Calculated properties

[r2SCAN molecular dynamics] rearranged form of amorphous HfO2 with F, then modified (added HF: 1.7 per nm²), recoil ejection of H2O from the surface, kick along the outward normal to the group H2O as a whole, which has 1 O-Hf bond to the surface and whose O lies 0.58 Å below the highest atom, 1.19 nm² cell at 0 K, one trajectory after a recoil of 1.717 eV (remark: may be off, as the trajectory didn't conserve energy well; a learned potential made the glass): largest displacement in the slab (as the H2O comes clear) = 0.45 Å
[ωB97X-D3(BJ)] gaseous Al(CH3CH(CH3)O)(CH3)F: dipole moment = 0.85 D